Computed values

monoclinic Tl₆Ti₂O₆S (P2₁/m) by r2SCAN+rVV10 => shear modulus 10 GPa, Young's modulus 26 GPa
trigonal ZnAl₃ON₃ (P3m1) by r2SCAN => shear modulus 105 GPa, Young's modulus 267 GPa
orthorhombic Lu₂IBr₅ (Fdd2) by r2SCAN => shear modulus 6 GPa, Young's modulus 15 GPa
YAB (YAl₃(BO₃)₄) (R32) by r2SCAN+rVV10 => shear modulus 92 GPa, Young's modulus 240 GPa
rhombohedral BeWN₂ (R3m) by r2SCAN => shear modulus 196 GPa, Young's modulus 485 GPa
triclinic Si₃B₄O₁₂ (P1) by r2SCAN+rVV10 => shear modulus 17.1 GPa, Young's modulus 41.6 GPa
Chevrel-phase Mo₃S₄ by r2SCAN => shear modulus 29 GPa, Young's modulus 76 GPa
MgZn4Be3Te8 (P-4) by r2SCAN => shear modulus 28 GPa